Within a test of r²SCAN+U's magnetic order (no splitting calculated), Nd<sub>2</sub>CoMnO<sub>6</sub> [P2<sub>1</sub>/m, no. 11] is found to have a HSE06-calculated average altermagnetic (AM) splitting of opposite-spin bands of 0.000 eV.
Within a test of r²SCAN+rVV10's magnetic order (no splitting calculated), rambergite (MnS) is found to have a HSE06-calculated average altermagnetic (AM) splitting of opposite-spin bands of 0.000 eV.
NiMnF4 [I41md] was studied in a study of an altermagnet's splitting in HSE06 (with r²SCAN's k-mesh correction) (remark: from a coarse k-mesh), where its HSE06-calculated average altermagnetic (AM) splitting of opposite-spin bands equals 0.051 eV.
Within a study of an altermagnet's splitting in HSE06 (with r²SCAN's k-mesh correction), CuCo(CO<sub>3</sub>)<sub>2</sub> [P2<sub>1</sub>/c, no. 14] (remark: from a coarse k-mesh) is found to have a HSE06-calculated average altermagnetic (AM) splitting of opposite-spin bands of 0.029 eV.
Within a study of an altermagnet's splitting in HSE06 (with r²SCAN+U's k-mesh correction), Mn5H2F8 [I41md] (remark: from a coarse k-mesh) is found to have a HSE06-calculated average altermagnetic (AM) splitting of opposite-spin bands of 0.190 eV.
Within a study of an altermagnet's splitting in HSE06 (with r²SCAN+rVV10's k-mesh correction), Tl<sub>2</sub>Cu<sub>3</sub>Pd<sub>2</sub>PtO<sub>8</sub> [C2/c, no. 15] (remark: from a coarse k-mesh) is found to have a HSE06-calculated average altermagnetic (AM) splitting of opposite-spin bands of 0.037 eV.
Within a test of r²SCAN's magnetic order (no splitting calculated), LiMgIrO<sub>4</sub> [Imma, no. 74] is found to have a HSE06-calculated average altermagnetic (AM) splitting of opposite-spin bands of 0.000 eV.
Cs<sub>4</sub>Ni<sub>3</sub>F<sub>10</sub> [Cmce, no. 64] was studied in a test of r²SCAN+U's magnetic order (no splitting calculated), where its HSE06-calculated average altermagnetic (AM) splitting of opposite-spin bands equals 0.000 eV.
Co1 Mo1 O5 P1 [C2/c] was studied in a study of an altermagnet's splitting in HSE06 (with r²SCAN+U's k-mesh correction) (remark: from a coarse k-mesh), where its HSE06-calculated average altermagnetic (AM) splitting of opposite-spin bands equals 0.138 eV.
scheelite-type KOsO<sub>4</sub> was studied in a test of r²SCAN+rVV10's magnetic order (no splitting calculated), where its HSE06-calculated average altermagnetic (AM) splitting of opposite-spin bands equals 0.000 eV.
Sc<sub>2</sub>WO<sub>5</sub> [C2/c, no. 15] was studied in a test of r²SCAN+U's magnetic order (no splitting calculated), where its HSE06-calculated average altermagnetic (AM) splitting of opposite-spin bands equals 0.000 eV.
Within a study of an altermagnet's splitting in HSE06 (with r²SCAN's k-mesh correction), RbTcF4 [C2/c] (remark: from a coarse k-mesh) is found to have a HSE06-calculated average altermagnetic (AM) splitting of opposite-spin bands of 0.021 eV.
Within a test of r²SCAN's magnetic order (no splitting calculated), Li<sub>2</sub>MnOSe [P4/mbm, no. 127] is found to have a HSE06-calculated average altermagnetic (AM) splitting of opposite-spin bands of 0.000 eV.
NaPrMn<sub>2</sub>O<sub>6</sub> [Cmmm, no. 65] was studied in a test of r²SCAN's magnetic order (no splitting calculated), where its HSE06-calculated average altermagnetic (AM) splitting of opposite-spin bands equals 0.000 eV.
Within a study of an altermagnet's splitting in HSE06 (with r²SCAN's k-mesh correction), LiCuMnSe<sub>2</sub> [I-4, no. 82] (remark: from a coarse k-mesh) is found to have a HSE06-calculated average altermagnetic (AM) splitting of opposite-spin bands of 0.109 eV.
Within a study of an altermagnet's splitting in HSE06 (with r²SCAN's k-mesh correction), MgMnS<sub>2</sub> [Pnnm, no. 58] (remark: from a coarse k-mesh) is found to have a HSE06-calculated average altermagnetic (AM) splitting of opposite-spin bands of 0.123 eV.
Within a study of an altermagnet's splitting in HSE06 (with PBE+U's k-mesh correction), LiFeF<sub>4</sub> [P-42<sub>1</sub>m, no. 113] is found to have a HSE06-calculated average altermagnetic (AM) splitting of opposite-spin bands of 0.044 eV.
Within a study of an altermagnet's splitting in HSE06 (with r²SCAN+U+rVV10's k-mesh correction), MnFe2O2F4 [P42/mnm] (remark: from a coarse k-mesh) is found to have a HSE06-calculated average altermagnetic (AM) splitting of opposite-spin bands of 0.223 eV.
Within a test of r²SCAN's magnetic order (no splitting calculated), K1 Mn1 O2 [C2/m] is found to have a HSE06-calculated average altermagnetic (AM) splitting of opposite-spin bands of 0.000 eV.
Within a study of an altermagnet's splitting in HSE06 (with r²SCAN+U's k-mesh correction), MnWCl<sub>7</sub> [P4<sub>2</sub>/mmc, no. 131] (remark: from a coarse k-mesh) is found to have a HSE06-calculated average altermagnetic (AM) splitting of opposite-spin bands of 0.071 eV.
NaCuFe<sub>2</sub>Te<sub>4</sub> [Cm, no. 8] was studied in a study of an altermagnet's splitting in HSE06 (with r²SCAN's k-mesh correction) (remark: from a coarse k-mesh), where its HSE06-calculated average altermagnetic (AM) splitting of opposite-spin bands equals 0.083 eV.
Within a study of an altermagnet's splitting in HSE06 (with r²SCAN+U's k-mesh correction), CrBrF<sub>2</sub> [I4<sub>1</sub>/amd, no. 141] (remark: from a coarse k-mesh) is found to have a HSE06-calculated average altermagnetic (AM) splitting of opposite-spin bands of 0.046 eV.
Within a test of r²SCAN+U's magnetic order (no splitting calculated), Mn<sub>2</sub>CrSbO<sub>6</sub> [P2<sub>1</sub>/c, no. 14] is found to have a HSE06-calculated average altermagnetic (AM) splitting of opposite-spin bands of 0.000 eV.
Within a study of an altermagnet's splitting in HSE06 (with r²SCAN+U's k-mesh correction), KFe<sub>2</sub>Mo<sub>2</sub>O<sub>10</sub>H<sub>3</sub> [C2/m, no. 12] is found to have a HSE06-calculated average altermagnetic (AM) splitting of opposite-spin bands of 0.050 eV.
Within a study of an altermagnet's splitting in HSE06 (with r²SCAN's k-mesh correction), RuOF<sub>3</sub> [Cc, no. 9] (remark: from a coarse k-mesh) is found to have a HSE06-calculated average altermagnetic (AM) splitting of opposite-spin bands of 0.044 eV.
perovskite DyCoO<sub>3</sub> was studied in a test of r²SCAN's magnetic order (no splitting calculated), where its HSE06-calculated average altermagnetic (AM) splitting of opposite-spin bands equals 0.000 eV.
ReSiO<sub>4</sub> [I4<sub>1</sub>md, no. 109] was studied in a study of an altermagnet's splitting in HSE06 (with r²SCAN's k-mesh correction) (remark: from a coarse k-mesh), where its HSE06-calculated average altermagnetic (AM) splitting of opposite-spin bands equals 0.143 eV.
Within a test of r²SCAN+U+rVV10's magnetic order (no splitting calculated), V<sub>2</sub>SCl<sub>3</sub> [C2/c, no. 15] is found to have a HSE06-calculated average altermagnetic (AM) splitting of opposite-spin bands of 0.000 eV.
Mn<sub>2</sub>CrBrCl<sub>5</sub> [Pmn2<sub>1</sub>, no. 31] was studied in a study of an altermagnet's splitting in HSE06 (with r²SCAN+U+rVV10's k-mesh correction), where its HSE06-calculated average altermagnetic (AM) splitting of opposite-spin bands equals 0.145 eV.
Within a test of r²SCAN+U's magnetic order (no splitting calculated), CoVO(PO<sub>4</sub>) [C2/c, no. 15] is found to have a HSE06-calculated average altermagnetic (AM) splitting of opposite-spin bands of 0.000 eV.
Within a study of an altermagnet's splitting in HSE06 (with r²SCAN+rVV10's k-mesh correction), Cs<sub>2</sub>MgCo<sub>2</sub>Se<sub>4</sub> [P4<sub>2</sub>/nnm, no. 134] (remark: from a coarse k-mesh) is found to have a HSE06-calculated average altermagnetic (AM) splitting of opposite-spin bands of 0.096 eV.
Mn<sub>2</sub>FeCl<sub>6</sub> [P-31m, no. 162] was studied in a test of r²SCAN+U's magnetic order (no splitting calculated), where its HSE06-calculated average altermagnetic (AM) splitting of opposite-spin bands equals 0.000 eV.